Simulation summary

rhombohedral La2LuAlO6 [R-3], (0001)-plane biaxial strain: -1.5%; DFT (PBE); ε⊥ (normal to the (0001) plane) 1.235 %
trigonal MoSeTe [P3m1], (0001)-plane biaxial strain: +0.75%; rev-vdW-DF2; ε⊥ (normal to the (0001) plane) -0.405 %
rhombohedral GeSb2S2Te2 [R3m], (0001)-plane biaxial strain: +2%; rev-vdW-DF2; ε⊥ (normal to the (0001) plane) -2.164 %
trigonal HfZrTiN3 [P3m1], (0001)-plane biaxial strain: -1.2%; r2SCAN meta-GGA; ε⊥ (normal to the (0001) plane) 1.010 %